Computed values

| Crystal | Space group | Functional | Result |
|---|---|---|---|
| SrRhF6 | R-3 | r²SCAN | in-plane (ab) electron effective mass 9.7 m0; electron effective mass along [001] 7.8 m0 |
| Ca2Cl8CrNa | #10 | r2SCAN+U+rVV10 | conduction-band effective mass at 3° from the normal to the (001) plane 7.8 m0 |
| C13H15O4P | #4 | r2SCAN+rVV10 | effective mass of electrons along the crystallographic b axis 1.6 m0; electron m* at 2° relative to the a axis 8.7 m0 |
| GdO5Ti2 | #55 | r2SCAN+U | effective mass of electrons along the crystallographic b axis 1.9 m0; electron effective mass along [001] 3.4 m0; electron effective mass along the a axis 5.2 m0 |
| TlVI4 | P-1 | r2SCAN+U+rVV10 | electron effective mass m_e* at 18° from c 0.46 m0; electron m* at 22° relative to the a axis 5.6 m0; electron effective mass at 13° from the normal to the ac plane 23 m0 |
| Mg6O8VZn | #123 | r2SCAN+U | in-plane (ab) electron effective mass 0.37 m0; electron effective mass along [001] 0.41 m0 |
| C8H12FeKN8 | #15 | r2SCAN+rVV10 | effective mass of electrons along the crystallographic b axis 19 m0 |
| FNa5O16Si4Tm4 | #82 | r²SCAN | in-plane (ab) electron effective mass 0.49 m0; electron effective mass along [001] 0.52 m0 |
| In3K4O8Ru | #166 | r²SCAN | in-plane (ab) electron effective mass 7.3 m0; electron effective mass along [001] 16 m0 |
| C13H20BNO2 | #2 | r2SCAN+rVV10 | electron effective mass m_e* at 3° from c 1.5 m0; electron effective mass at 5° from the normal to the ac plane 19 m0; electron m* at 10° relative to the a axis 35 m0 |
| C8H7NO6 | P21/m | r2SCAN+rVV10 | conduction-band effective mass at 5° from the normal to the (001) plane 1.3 m0; effective mass of electrons along the crystallographic b axis 2.1 m0; electron m* at 5° relative to the a axis 13 m0 |
| Mg4STe3 | #25 | r2SCAN+rVV10 | electron effective mass along [001] 0.28 m0; effective mass of electrons along the crystallographic b axis 0.29 m0; electron effective mass along the a axis 0.31 m0 |